formula	symmetry	system	functional	remark	result
ZnInGaO4	R3m	Au incorporated on the In sublattice (Au_In), ordered model, charge +2, no free-carrier scattering, 1e20 defects/cm³	r2SCAN + T-matrix and Boltzmann transport	this method missed its lab check on dopants that give free carriers; the defect's scattering is probably a little low; the change in the bonds probably reaches beyond the atoms calculated; the real, disordered material conducts heat much less well	mean phonon-defect scattering rate at 0.5 THz (force-constant perturbation only) 0.024 ns⁻¹; mean phonon-defect scattering rate at 1 THz (force-constant perturbation only) 0.33 ns⁻¹; mean phonon-defect scattering rate at 1.5 THz (force-constant perturbation only) 1.8 ns⁻¹; mean phonon-defect scattering rate at 2 THz (force-constant perturbation only) 9.3 ns⁻¹; mean phonon-defect scattering rate at 3 THz (force-constant perturbation only) 48 ns⁻¹; mean phonon-defect scattering rate at 4 THz (force-constant perturbation only) 86 ns⁻¹
amorphous-phase SiO2	-	one HCl molecule	transition-state theory on r2SCAN+rVV10	not checked against measurements; a learned potential made the glass; uncertain by an order of magnitude or more; a real film may be far more permeable	dilute-gas permeability at 200 °C (log10 of the value in mol/(m s Pa), median of 5 cells) -28.8; dilute-gas permeability at 400 °C (log10 of the value in mol/(m s Pa), median of 5 cells) -24.8; dilute-gas permeability at 900 °C (log10 of the value in mol/(m s Pa), median of 5 cells) -20.6